First-principles data

In2Ga3PSb4 in R3m, -3% biaxial strain in the (10-10) plane; WC; strain-induced change in total energy: 16.45 meV atom⁻¹; average in-plane normal stress (+ tensile, − compressive): -2.999 GPa
TaNb₂P₃ in Cm, monoclinic, -1.5% uniaxial strain along [010]; MACE-MPA-0+D3(BJ) (machine-learned potential); strain-induced change in total energy: 3.585 meV atom⁻¹; uniaxial stress (tension positive): -5.106 GPa
Si3GeSn2 in Imm2, -2% uniaxial strain along [010]; GFN1-xTB (tight binding); strain-induced change in total energy: 2.506 meV atom⁻¹; uniaxial stress (tension positive): -1.565 GPa
RbBe₂BO₃F₂ in R32, rhombohedral, -3.6% biaxial strain in the (0001) plane, other dimensions held; PET-OMat-S+D3(BJ) (machine-learned potential); strain-induced change in total energy: 30.69 meV atom⁻¹; average in-plane normal stress (+ tensile, − compressive): -11.71 GPa
ordered Cd₀.₅Zn₀.₅S₀.₅Se₀.₅ in Pmc2₁, orthorhombic, -1.2% uniaxial strain along [010]; MACE-MPA-0 (machine-learned potential); strain-induced change in total energy: 0.621 meV atom⁻¹; uniaxial stress (tension positive): -0.664 GPa
Ga4TeSeS2 in P3m1, -1% uniaxial strain along [1-100]; PET-OMAD-S+D3(BJ) (machine-learned potential); strain-induced change in total energy: 0.568 meV atom⁻¹; uniaxial stress (tension positive): -0.836 GPa
C, sheet, -1% biaxial strain in its plane; PBEsol (remark: doubtful: the pseudopotential, basis or grid may have caused an error); strain-induced change in total energy: 8.505 meV atom⁻¹
CaZn₃O₄ in R3m, rhombohedral, -2.4% uniaxial strain along [11-20]; rigid-ion Morse (force field); strain-induced change in total energy: -7.928 meV atom⁻¹; uniaxial stress (tension positive): -0.235 GPa
KCu₂TaSe₄ in Ama2, orthorhombic, -2% biaxial strain in the (010) plane; PBEsol; strain-induced change in total energy: 5.011 meV atom⁻¹
TiGeSi₂O₈ in Immm, orthorhombic, +2% biaxial strain in the (100) plane, other dimensions held; MACE-MPA-0 (machine-learned potential); strain-induced change in total energy: 10.78 meV atom⁻¹; average in-plane normal stress (+ tensile, − compressive): 8.927 GPa
ordered Sc₀.₅In₀.₅N in R3̄m, rhombohedral, -1% biaxial strain in the (0001) plane; PBE; strain-induced change in total energy: 3.470 meV atom⁻¹; average in-plane normal stress (+ tensile, − compressive): -4.299 GPa
ordered Zr₀.₅Ti₀.₅WSi₂ in Pm, monoclinic, +4.5% shear strain between [010] and [001]; MACE-MPA-0 (machine-learned potential) (remark: doubtful: it relaxed to a cell whose proportions differ from the given one's by over 8%); strain-induced change in total energy: 9.716 meV atom⁻¹; shear stress: 4.684 GPa
Ge9Si in I-4m2, +3.38% shear strain between [001] and [110]; PET-OMAD-S (machine-learned potential); strain-induced change in total energy: 4.083 meV atom⁻¹; shear stress: 1.703 GPa
rock-salt AlN, -3% biaxial strain in the (001) plane, other dimensions held; PBE; strain-induced change in total energy: 31.42 meV atom⁻¹; average in-plane normal stress (+ tensile, − compressive): -21.41 GPa
GeSi2O6 in C2, -2.4% uniaxial strain along [001], other dimensions held; rigid-ion Morse (force field); strain-induced change in total energy: 2.081 meV atom⁻¹; uniaxial stress (tension positive): -2.080 GPa
CaMgFeH6 in F-43m, +1.5% biaxial strain in the (110) plane; SevenNet-0 (machine-learned potential); strain-induced change in total energy: -0.721 meV atom⁻¹; average in-plane normal stress (+ tensile, − compressive): 0.801 GPa
stage-1 RbC₈, -1.2% uniaxial strain along [010]; r2SCAN; strain-induced change in total energy: 3.606 meV atom⁻¹; uniaxial stress (tension positive): -7.315 GPa
Li2HCl in R-3m, +1% uniaxial strain along [1-100]; PBEsol; strain-induced change in total energy: 0.186 meV atom⁻¹; uniaxial stress (tension positive): 0.461 GPa
GaAl2F9 in P4/mmm, -0.5% uniaxial strain along [110]; SevenNet-l3i5 (machine-learned potential); strain-induced change in total energy: 0.143 meV atom⁻¹; uniaxial stress (tension positive): -0.724 GPa
SiO2 in Pna21, +3.6% uniaxial strain along [010]; non-SCC DFTB (tight binding); strain-induced change in total energy: 2.697 meV atom⁻¹; uniaxial stress (tension positive): 1.734 GPa
PbCd₄S₄Se in I4̄m2, tetragonal, -1.5% biaxial strain in the (100) plane; LDA; strain-induced change in total energy: 3.133 meV atom⁻¹; average in-plane normal stress (+ tensile, − compressive): -1.155 GPa
NbWS₃Se in P3m1, trigonal, +2.4% biaxial strain in the (0001) plane, other dimensions held; GFN1-xTB (tight binding); strain-induced change in total energy: 11.28 meV atom⁻¹; average in-plane normal stress (+ tensile, − compressive): 4.078 GPa
MnFeNi in P3m1, trigonal, -2.25% uniaxial strain along [0001], other dimensions held; MEAM (force field); strain-induced change in total energy: 5.176 meV atom⁻¹; uniaxial stress (tension positive): -6.446 GPa
TaWC2 in P4/mmm, +0.75% biaxial strain in the (001) plane; PET-OMAD-S (machine-learned potential); strain-induced change in total energy: 2.692 meV atom⁻¹; average in-plane normal stress (+ tensile, − compressive): 5.343 GPa